r²SCAN gives an O atom (bonded to 2 In and 2 Zn; 3.31 Å from the defect) at an O vacancy holding two H (charge +2; as one H on metal and a hydroxyl; the missing O was bonded to 1 In, 1 Ga and 1 Zn; nearest metals Ga at 1.8 Å, In at 2.4 Å, Zn at 2.5 Å, Zn at 3.0 Å and Ga at 3.6 Å) in glassy InGaZnO4 (remark: not checked against measurements; a learned potential made the glass; without the cell's charged background, about 0.2 eV higher per unit of positive charge; with the core hole its sign may differ) an initial-state O 1s binding-energy shift (relative to its element's mean in the defect-free film) of 0.49 eV and an initial-state O 1s binding-energy shift (relative to the same atom without the defect) of 0.05 eV.